DFT results

formula & symmetry & case & theory & surface energy σ [J/m^2] \\
\hline
orthorhombic Al$_5$GaRh$_6$ & Cmmm & (021) surface, terminated by a half-occupied layer of Ga over Rh & DFT (r2SCAN) & 2.2 \\
monoclinic SnTiO$_3$ & P2$_1$/m & (100) surface, terminated by Sn over O & r2SCAN+rVV10 & 0.3 \\